First-principles data

We ran r²SCAN on Cu substituting for Ni at the (110) twin boundary in MnP-type NiSi (1.47 solute atoms per nm²) (remark: not checked against measurements) and found that its segregation energy from the same sort of site in bulk NiSi (negative if bound) (most stable site) is -0.27 eV.